{"formula": "Rb₃KZn₂Sn₂", "sg": "Pm, monoclinic", "xc": "DFT-PBEsol", "harmonic mean of the directional hole effective masses [m0]": 1.035}
{"formula": "LaOAt", "sg": "P4/nmm, tetragonal", "case": "sheet, 1 monolayer", "xc": "LAK", "conduction band minimum below the vacuum level [eV]": 2.51}
{"formula": "wolframite-type ScTaO4", "sg": "P2/c", "case": "Ir substituting for Ta, 25% Ir", "xc": "DFT-HSE06", "unit-cell edge length a [Å]": 4.777, "lattice constant b [Å]": 5.663, "unit-cell edge length c [Å]": 5.119, "average distance from the dopant site to its 6 nearest neighbors [Å]": 1.962, "change in average atomic volume [%]": -0.723}
{"formula": "Nb2CuAl3", "sg": "P63/mmc", "xc": "PET-OMat-S (machine-learned potential)", "second-order elastic constant C44 [GPa]": 91.10, "Poisson's ratio from the Hill-averaged bulk and shear moduli": 0.217, "longitudinal sound velocity vl (polycrystalline) [km/s]": 6.772, "polycrystalline transverse sound velocity [km/s]": 4.072, "θD^el [K]": 540.0}
{"formula": "Al₄Zr₂C₅", "sg": "R3̄m, rhombohedral", "xc": "optB86b-vdW", "mean density of states in a window of roughly ±0.4 eV centred on EF [states/eV per atom]": 0.170}
{"formula": "TiRu₆Si₅", "sg": "Cmmm, orthorhombic", "xc": "PET-OMat-S (machine-learned potential)", "remark": "without LO-TO splitting", "highest Γ-point phonon frequency [cm^-1]": 461}
{"formula": "Hf2Zr3N4", "sg": "P-3m1", "case": "(10-11) surface, 8.2 Å film", "xc": "DFT-PBEsol", "mean density of states in a window of roughly ±0.2 eV centred on EF [states/eV per atom]": 0.437}
{"formula": "LaAu₄Ag₂", "sg": "I4/mmm, tetragonal", "xc": "SevenNet-0 (machine-learned potential)", "second-order elastic constant C44 [GPa]": 15.39, "Poisson's ratio from the Hill-averaged bulk and shear moduli": 0.410}
{"formula": "Rb2MnSe2", "sg": "Ibam", "case": "K substituting for Rb, 1 in 12", "xc": "r2SCAN+rVV10", "remark": "not the ground state", "cell spin magnetic moment [μ_B]": 30, "maximum local spin moment [μ_B]": 4.461}
{"formula": "InGaAl₂N₄", "sg": "I4̄2m, tetragonal", "case": "Ga_N×, 40-atom simulation cell", "xc": "HISS", "calculated maximum bandgap in the neighbourhood of the Fermi energy [eV]": 1.861, "calculated electronic gap between occupied and empty levels [eV]": 1.528}
{"formula": "InAl₃P₃As", "sg": "Cm, monoclinic", "case": "(010)-oriented surface, 7.9-Å-thick slab", "xc": "r2SCAN+D3(BJ)-ATM", "ionization potential (IP) [eV]": 5.80}
{"formula": "LaYPdCu", "sg": "F4̄3m, cubic", "case": "Ag_Cu, 1 of 8 replaced", "xc": "DFT-PBEsol", "substitution energy [eV]": -0.23}
{"formula": "LiCaUF₈", "sg": "I4̄, tetragonal", "case": "Mo_U, 1 of 4 replaced", "xc": "DFT-PBEsol", "unit-cell edge length a [Å]": 5.202, "unit-cell edge length c [Å]": 10.69, "average distance from the dopant site to its 8 nearest neighbors [Å]": 1.999, "change in average atomic volume [%]": -3.126}
{"formula": "LaCoNiAs₂", "sg": "Cmme, orthorhombic", "case": "Ga_As (4-fold site), 1 of 12 replaced", "xc": "DFT-PBEsol", "mean density of states in a window of roughly ±0.4 eV centred on EF [states/eV per atom]": 0.683}
{"formula": "Ta₂RuSi₂", "sg": "C2/m, monoclinic", "xc": "DFT-PBEsol", "minimum optical phonon frequency ω_min at the Γ point (imaginary modes negative) [cm^-1]": 100.5}
{"formula": "Y5ScAsS5", "sg": "P1", "xc": "DFT-PBEsol", "K0 [GPa]": 99}